Computed values

VNi12Zn3 in P4/mmm was studied in DFT-r2SCAN, where its plasma frequency equals 3.28 eV, its rms Fermi velocity equals 2.82 ×10⁵ m/s, its resistivity times mean free path equals 15.6 ×10⁻¹⁶ Ω m², its lowest plasma frequency equals 2.48 eV, its highest plasma frequency equals 3.62 eV and its resistivity times mean free path along best axis equals 13.1 ×10⁻¹⁶ Ω m².
Within r2SCAN+rVV10, Ni5SbSe2 in I4/mmm is found to have a plasma frequency of 3.52 eV, a rms Fermi velocity of 3.34 ×10⁵ m/s, a resistivity times mean free path of 13.7 ×10⁻¹⁶ Ω m², a lowest plasma frequency of 1.42 eV, a highest plasma frequency of 4.19 eV and a resistivity times mean free path along best axis of 9.68 ×10⁻¹⁶ Ω m².
Within DFT-r2SCAN, Sr₂PdAu in P2₁/m, no. 11 is found to have a plasma frequency of 3.81 eV, a rms Fermi velocity of 6.23 ×10⁵ m/s, a resistivity times mean free path of 23.0 ×10⁻¹⁶ Ω m², a lowest plasma frequency of 2.96 eV, a highest plasma frequency of 4.55 eV and a resistivity times mean free path along best axis of 17.1 ×10⁻¹⁶ Ω m².
Cu₆Au₃Ga in P2₁/m, no. 11 was studied in DFT-r2SCAN, where its plasma frequency equals 6.43 eV, its rms Fermi velocity equals 8.72 ×10⁵ m/s, its resistivity times mean free path equals 11.0 ×10⁻¹⁶ Ω m², its lowest plasma frequency equals 6.20 eV, its highest plasma frequency equals 6.75 eV and its resistivity times mean free path along best axis equals 9.82 ×10⁻¹⁶ Ω m².
Within DFT-r2SCAN, Au3Ge4 in C2/m is found to have a plasma frequency of 5.44 eV, a rms Fermi velocity of 8.34 ×10⁵ m/s, a resistivity times mean free path of 14.7 ×10⁻¹⁶ Ω m², a lowest plasma frequency of 5.00 eV, a highest plasma frequency of 5.82 eV and a resistivity times mean free path along best axis of 13.6 ×10⁻¹⁶ Ω m².
Within DFT-r2SCAN, Ca₄Au₃In in Pmmm, no. 47 is found to have a plasma frequency of 4.78 eV, a rms Fermi velocity of 6.91 ×10⁵ m/s, a resistivity times mean free path of 16.8 ×10⁻¹⁶ Ω m², a lowest plasma frequency of 4.24 eV, a highest plasma frequency of 5.47 eV and a resistivity times mean free path along best axis of 12.2 ×10⁻¹⁶ Ω m².
Li₃Mn₂HfSe₆ in C2/m, no. 12 was studied in DFT-r2SCAN, where its plasma frequency equals 1.48 eV, its rms Fermi velocity equals 2.24 ×10⁵ m/s, its resistivity times mean free path equals 54.5 ×10⁻¹⁶ Ω m², its lowest plasma frequency equals 1.31 eV, its highest plasma frequency equals 1.72 eV and its resistivity times mean free path along best axis equals 42.2 ×10⁻¹⁶ Ω m².
Within DFT-r2SCAN, MnPd₃Al in Cmcm, no. 63 is found to have a plasma frequency of 3.97 eV, a rms Fermi velocity of 4.72 ×10⁵ m/s, a resistivity times mean free path of 15.8 ×10⁻¹⁶ Ω m², a lowest plasma frequency of 3.29 eV, a highest plasma frequency of 4.70 eV and a resistivity times mean free path along best axis of 11.6 ×10⁻¹⁶ Ω m².